First-principles data

Within ωB97X-D3(BJ), gaseous InMe2(NiPr2)⁺ (doublet, cation of: (diisopropylamido)dimethylindium) is found to have a Hirshfeld charge on the In atom of 0.66 e, a Hirshfeld charge on each methyl ligand of -0.08 e, a Hirshfeld charge on the diisopropylamido ligand of 0.50 e, a Hirshfeld spin population on the In atom of 0.01, a Hirshfeld spin population on each methyl ligand of 0.01 and a Hirshfeld spin population on the diisopropylamido ligand of 0.97.
Within ωB97X-D3(BJ), gaseous InCl3(NH3)⁻ (doublet, anion of: amminetrichloroindium) is found to have a Hirshfeld charge on the In atom of 0.27 e, a Hirshfeld charge on each Cl atom of -0.46 e, a Hirshfeld charge on the ammine ligand of 0.12 e, a Hirshfeld spin population on the In atom of 0.61, a Hirshfeld spin population on each Cl atom of 0.13 and a Hirshfeld spin population on the ammine ligand of 0.00.
Within ωB97X-D3(BJ), gaseous InHFCl⁻ (doublet, anion of: chlorofluorohydridoindium) is found to have a Hirshfeld charge on the In atom of 0.13 e, a Hirshfeld charge on the H atom of -0.20 e, a Hirshfeld charge on the F atom of -0.47 e, a Hirshfeld charge on the Cl atom of -0.47 e, a Hirshfeld spin population on the In atom of 0.74 and a Hirshfeld spin population on the H atom of 0.14.
Within ωB97X-D3(BJ), gaseous In(hfac)⁺ (doublet, cation of: (hexafluoroacetylacetonato)indium) is found to have a Hirshfeld charge on the In atom of 0.69 e, a Hirshfeld charge on the hexafluoroacetylacetonato ligand of 0.31 e, a Hirshfeld spin population on the In atom of 0.01 and a Hirshfeld spin population on the hexafluoroacetylacetonato ligand of 0.99.
gaseous InCl(NH2)⁺ (singlet, cation of: amidochloroindium) was studied in ωB97X-D3(BJ), where its Hirshfeld charge on the In atom equals 1.04 e, its Hirshfeld charge on the Cl atom equals -0.04 e and its Hirshfeld charge on the amido ligand equals 0.01 e.
Within ωB97X-D3(BJ), gaseous In(allyl)3 (name: tris(allyl)indium) is found to have a Hirshfeld charge on the In atom of 0.56 e and a Hirshfeld charge on each allyl ligand of -0.19 e.
gaseous InH2(NHtBu)⁻ (doublet, anion of: (tert-butylamido)dihydridoindium) was studied in ωB97X-D3(BJ), where its Hirshfeld charge on the In atom equals -0.06 e, its Hirshfeld charge on each lone H on the central In equals -0.22 e, its Hirshfeld charge on the tert-butylamido ligand equals -0.48 e, its Hirshfeld spin population on the In atom equals 0.73, its Hirshfeld spin population on each lone H on the central In equals 0.07 and its Hirshfeld spin population on the tert-butylamido ligand equals 0.14.
Within ωB97X-D3(BJ), gaseous InCl3(PMe3) (name: trichloro(trimethylphosphine)indium) is found to have a Hirshfeld charge on the In atom of 0.45 e, a Hirshfeld charge on each Cl atom of -0.30 e and a Hirshfeld charge on the trimethylphosphine ligand of 0.46 e.